Simulation summary

Q: What does DFT (LDA) give for Ga<sub>7</sub>As<sub>6</sub>Sb (I-4m2) (+1.6% biaxial strain in the (001) plane, other dimensions held)?
A: The calculated band gap is 0.00 eV.

Task: estimate the DFT-r2SCAN result for Si3Sn (P-4m2) (+1.6% biaxial strain in the (001) plane).
Answer: lowest optical phonon frequency at Γ (imaginary shown as negative) 108.9 cm⁻¹

Task: estimate the WC result for Li<sub>5</sub>InP (P4/mmm) (on the lattice of Pd5InP).
Answer: density of states N(E) averaged over approximately E<sub>F</sub> ± 0.2 eV 0.466 states/eV per atom

Q: What does DFT-PBEsol give for AuCs₃Te (P6₃/mmc)?
A: The volume is 60.1 Å3/atom.

Q: What does MACE-MPA-0 (machine-learned potential) give for TaNSe (P2<sub>1</sub>/c)?
A: The volume is 14.8 Å3/atom.

Q: What does DFT-PBEsol give for 18R-ZnS (R3m) (+1% uniaxial strain along [0001], other dimensions held)?
A: The hole effective mass (harmonic mean over directions) is 0.413 mₑ, the E<sub>strained</sub> − E<sub>unstrained</sub> is 0.707 meV per atom and the σ (uniaxial, tension positive) is 1.432 GPa.
Experimentally, unstrained ZnS (phase not stated) has a hole mass of 0.59 m_e.

Task: estimate the GW (G0W0@PBE) result for ScAl3N4 (P3m1).
Answer: calculated minimum direct band gap 4.463 eV

Task: estimate the PBE+D4 result for InGa<sub>2</sub>Al<sub>3</sub>N<sub>6</sub> (P3m1) (-3% uniaxial strain along [0001]).
Answer: calculated minimum direct band gap 1.562 eV